DFT results

Q: What does BEEF-vdW on rescaled rev-vdW-DF2 geometries give for one iodine atom incorporated substitutionally on the silicon sublattice of TiSi2 (C54 phase) 0.5 Å below the Si/Ti-terminated (131) surface (c > b > a cell setting, I does not stay on the site when relaxed) (remark: the same calculation in rev-vdW-DF2 missed its lab check on pure metals; metastable, as the impurity lies lower away from the site)?
A: The substitution energy ΔE_sub (I source: HI gas minus 0.5 H2, Si sink: solid Si) is 0.03 eV and the energy of the impurity at this site relative to the same kind of site 4.6 Å deep (negative means more stable here) is -2.51 eV.